DFT results

Within r2SCAN meta-GGA, W replacing Cu at the Σ5 [001](310) symmetrical tilt boundary of fcc Cu (tungsten at an areal density of one atom per 0.20 nm² of interface, tensile loading normal to the interface at 0 K, no transverse strain allowed, 40-site bicrystal with a minimum width of 3.6 Å and interfaces 12 Å apart) is found to have a mean lateral stress (at the highest normal stress, tension positive) of 14.7 GPa and a shear stress on the boundary plane (at the highest normal stress) of 0.0 GPa.